Computed values

## Cu2ZnSnS2Te2 (Fmm2)
r2SCANh results
calculated smallest direct gap: 0.432 eV